crystal  case  method  remark  change in E_ads with respect to the pristine surface (positive = less strongly bound) [eV]
H₂O adsorbate on Ru(0001) predosed with 1.3 hfac per square nanometre  1.59 nm² cell, hfac: hexafluoroacetylacetonate  rev-vdW-DF2  this method missed its lab check on clean surfaces; the clean surface's cell may differ in width  -0.58
MoOCl₄* on Al-precovered Mo(110), 14.3 Al nm⁻²  supercell area of 1.12 nm²  r²SCAN+rVV10//rev-vdW-DF2  the same calculation in rev-vdW-DF2 missed its lab check on clean surfaces; it may split as it lands; an adsorbed state may be short-lived; the clean surface was searched harder than the layer  1.77